Q: What does DFT (PBEsol) give for AgCuSn2 in #25 (at the lattice parameters of AgCuAl2)?
A: The mean NN distance is 2.655 Å and the mean distance d_avg of the 12 nearest atoms from the Sn site is 2.759 Å.

Task: estimate the DFT (PBE) result for TaNbO5 in P21/m (+1.12% shear strain between [010] and [100]).
Answer: mean NN distance 1.883 Å, shortest bond length from Ta to its first coordination sphere 1.844 Å and longest Ta–X distance (X = first-shell neighbor) 2.219 Å

Task: estimate the DFT (PBEsol) result for a two-dimensional structure of Ni2AsI.
Answer: mean NN distance 2.399 Å, out-of-plane distance between the outermost atoms 3.393 Å, unit-cell parameter a 3.576 Å and mean distance d_avg of the 8 nearest atoms from the Ni site 2.499 Å

Q: What does DFT (PBEsol) give for a two-dimensional structure of germanium carbide (GeC) (uniaxial strain of +1.6% parallel to the shortest primitive vector, no Poisson relaxation)?
A: The mean NN distance is 1.877 Å, the out-of-plane distance between the outermost atoms is 0.000 Å, the shortest bond length from Ge to its first coordination sphere is 1.877 Å and the longest Ge–X distance (X = first-shell neighbor) is 1.885 Å.

Task: estimate the DFT (PBEsol) result for ordered MgSn0.5Ge0.5O3 in #8 ((100) plane strained biaxially by +1.6%, remaining dimensions unchanged).
Answer: mean NN distance 1.886 Å, shortest bond length from Ge to its first coordination sphere 1.722 Å and longest Ge–X distance (X = first-shell neighbor) 1.874 Å

Task: estimate the DFT (PBEsol) result for Al2O3 in R-3 (+3% shear strain between [1-100] and [0001]).
Answer: mean NN distance 1.856 Å, shortest bond length from O to its first coordination sphere 1.842 Å and longest O–X distance (X = first-shell neighbor) 2.032 Å

Task: estimate the DFT (PBE) result for Si4Ge3C in #215 (under uniaxial strain of -1.5% in the [111] direction, other dimensions fixed).
Answer: mean NN distance 2.153 Å, shortest bond length from C to its first coordination sphere 2.012 Å and longest C–X distance (X = first-shell neighbor) 2.026 Å

Task: estimate the DFT (PBE) result for CsAu3O2 in #164 ((10-10) plane strained biaxially by -2.25%, remaining dimensions unchanged).
Answer: mean NN distance 2.339 Å, shortest bond length from O to its first coordination sphere 2.042 Å and longest O–X distance (X = first-shell neighbor) 2.046 Å

Task: estimate the DFT (PBE) result for NiRu in #123 (at the lattice parameters of NiFe).
Answer: mean NN distance 2.513 Å and mean distance d_avg of the 12 nearest atoms from the Ru site 2.520 Å

Task: estimate the PBE+D3(BJ) result for ordered W0.5Mo0.5S2 in #187 ((0001) plane strained biaxially by +1.5%, remaining dimensions unchanged).
Answer: mean NN distance 2.414 Å, shortest bond length from S to its first coordination sphere 2.411 Å and longest S–X distance (X = first-shell neighbor) 2.417 Å

Q: What does DFT (PBEsol) give for Ni2AgGe in #225 (at the lattice parameters of Ni2ZnGe)?
A: The mean NN distance is 2.480 Å and the mean distance d_avg of the 8 nearest atoms from the Ag site is 2.480 Å.

Task: estimate the DFT (LDA) result for Ge8Si7C in #8 (under uniaxial strain of -2.4% in the [001] direction, other dimensions fixed).
Answer: mean NN distance 2.249 Å, shortest bond length from Ge to its first coordination sphere 2.020 Å and longest Ge–X distance (X = first-shell neighbor) 2.420 Å

Task: estimate the rev-vdW-DF2 result for boron nitride (BN) in #42 ((010) plane strained biaxially by +2.4%, remaining dimensions unchanged).
Answer: mean NN distance 1.484 Å, shortest bond length from N to its first coordination sphere 1.484 Å and longest N–X distance (X = first-shell neighbor) 1.484 Å

Task: estimate the DFT (PBEsol) result for a two-dimensional structure of ordered Sn0.5Ge0.5Sc2Se2Te2.
Answer: mean NN distance 2.706 Å, out-of-plane distance between the outermost atoms 10.98 Å, unit-cell parameter a 3.953 Å, lattice constant b 6.836 Å and mean first-shell distance at the Sc site 2.739 Å

Task: estimate the DFT (PBE) result for a two-dimensional structure of lead(II) oxide (PbO) (+0.5% in-plane biaxial strain).
Answer: mean NN distance 2.349 Å, out-of-plane distance between the outermost atoms 2.381 Å, shortest bond length from O to its first coordination sphere 2.349 Å and longest O–X distance (X = first-shell neighbor) 2.349 Å

Q: What does rev-vdW-DF2 give for VPt2S3Se3 in #156 (at the lattice parameters of SnPt2S3Se3)?
A: The mean NN distance is 2.490 Å and the mean distance d_avg of the 6 nearest atoms from the V site is 2.564 Å.

Task: estimate the DFT (r2SCAN) result for a two-dimensional structure of ordered HfTe0.5Se0.5S (+1% in-plane biaxial strain).
Answer: mean NN distance 2.620 Å, out-of-plane distance between the outermost atoms 3.730 Å, shortest bond length from Se to its first coordination sphere 2.662 Å and longest Se–X distance (X = first-shell neighbor) 2.691 Å

Task: estimate the DFT (PBEsol) result for YAl3Ga2N6 in #156 ((0001) plane strained biaxially by -3.6%, remaining dimensions unchanged).
Answer: mean NN distance 2.051 Å, shortest bond length from Y to its first coordination sphere 2.265 Å and longest Y–X distance (X = first-shell neighbor) 2.266 Å

Q: What does DFT (PBE) give for zirconium diphosphide (ZrP2) in #62 (under uniaxial strain of +3% in the [010] direction, other dimensions fixed)?
A: The mean NN distance is 2.624 Å, the shortest bond length from Zr to its first coordination sphere is 2.725 Å and the longest Zr–X distance (X = first-shell neighbor) is 2.829 Å.

Task: estimate the DFT (r2SCAN) result for BeCd4Se2Te3 in #8 (under uniaxial strain of +2% in the [001] direction, other dimensions fixed).
Answer: mean NN distance 2.589 Å, shortest bond length from Cd to its first coordination sphere 2.680 Å and longest Cd–X distance (X = first-shell neighbor) 2.862 Å

Q: What does rev-vdW-DF2 give for ordered CaSiS1.5Te1.5 in #12 (at the lattice parameters of Cd2Si2S3Te3)?
A: The mean NN distance is 2.507 Å and the mean distance d_avg of the 6 nearest atoms from the Ca site is 2.868 Å.

Task: estimate the DFT (r2SCAN) result for SiCO4 in #4 ((010) plane strained biaxially by +2.4%, remaining dimensions unchanged).
Answer: mean NN distance 1.416 Å, shortest bond length from C to its first coordination sphere 1.365 Å and longest C–X distance (X = first-shell neighbor) 1.392 Å

Task: estimate the PBE+D3(BJ) result for gallium(II) sulfide (GaS) in #186 (at the lattice parameters of GaSe).
Answer: mean NN distance 2.401 Å and mean distance d_avg of the 3 nearest atoms from the S site 2.401 Å

Q: What does DFT (PBE) give for γ-Nb4N3 (under +3.6% shear between [110] and [001])?
A: The mean NN distance is 2.178 Å, the shortest bond length from Nb to its first coordination sphere is 2.163 Å and the longest Nb–X distance (X = first-shell neighbor) is 2.201 Å.